DFT results

At the DFT-HSE06 level, Pb₄SSeTe₂(010) (space group Cm) (11.0 Å thick film) shows a computed band-gap energy of 1.04 eV.